Compound & Space group & Case & Method & Remark & Result \\
\hline
MgSnHg2S4 & Cm & - & DFT-PBEsol & - & mean atomic volume 23.1 Å3/atom \\
Nb3Mo5 & Cmmm & - & r2SCAN+SOC & - & DOS near E_F (about ±0.2 eV) 0.524 states/eV per atom \\
Mo₄TaTiW₂ & P4/mmm & - & HISS & - & DOS near E_F (about ±0.2 eV) 0.516 states/eV per atom \\
NbRh & Cmmm & - & r2SCAN+D3(BJ) & - & DOS near E_F (about ±0.2 eV) 0.860 states/eV per atom; average Fermi velocity 4.096 10⁵ m/s \\
Cd₄S₂SeTe & R3m & -0.75% uniaxial strain along [1-100] & Stillinger-Weber (force field) & - & mean atomic volume 27.5 Å3/atom \\
Cs₂O₈PbS₂ & R-3m & - & DFT (r2SCAN) & - & density ρ 5.052 g cm⁻³; nearest-neighbor distance averaged over all atoms 1.793 Å; unit-cell parameter a 5.714 Å; average bond length from S to its 4 closest atoms 1.487 Å \\
CoMo & P4/mmm & +2% biaxial strain in the (001) plane, other dimensions held & PET-OMat-S (machine-learned potential) & - & lowest zone-center optical phonon frequency (negative if imaginary) 161.9 cm-1 \\
AlGeW₄ & I422 & - & hybrid DFT (HSE06) & - & computed electronic band gap 0.00 eV \\
CaZnAsH & R-3m & - & DFT-PBEsol & - & lowest zone-center optical phonon frequency (negative if imaginary) 77.39 cm-1 \\
Ti2WNi & P4/mmm & - & DFT-PBEsol & - & bulk modulus B_0 185 GPa \\
As₃Be₄Rb & P4/mmm & - & GAM & doubtful: the gap is so narrow that the bands may be inverted & CBM effective mass 0.42 m0 \\
CsNaPdH2 & I4mm & - & DFT (r2SCAN) & without LO-TO splitting & ω_max(Γ) 1757 cm-1 \\
AgGe₂Zr & P4/nmm & - & DFT (LDA) & doubtful & DOS near E_F (about ±0.2 eV) 0.436 states/eV per atom \\
GaInTi₆ & P-6m2 & - & DFT-PBEsol & - & formation energy -0.25 eV/atom \\
Sc₂SiTe & R-3m & +1% biaxial strain in the (10-10) plane & hybrid DFT (HSE06) & - & computed electronic band gap 0.00 eV \\
Ba4BiAs3O10 & P1 & on the lattice of Ba4BiSb3O10 & DFT-PBEsol & - & lowest zone-center optical phonon frequency (negative if imaginary) 39.59 cm-1; orientationally averaged electronic relative permittivity ε_r,∞ 4.486; long-wavelength index of refraction (isotropic average) 2.118 \\